Crystal & Symmetry & System & Method & Result \\
\hline
TiNb2AlC2 & P63/mmc & on the lattice of TiMo2AlC2 & r2SCAN & electronic DOS in a window of about ±0.4 eV centered on the Fermi energy 0.250 states/eV per atom; VRH shear modulus G 176.8 GPa; E$_{Hill}$ 437.6 GPa; C$_{11}$ 513.0 GPa; C$_{12}$ 158.8 GPa; C$_{13}$ 176.2 GPa \\
SrCaPtCuAl4 & C2 & C2 order & HSE06 & electronic DOS in a window of about ±0.4 eV centered on the Fermi energy 0.353 states/eV per atom \\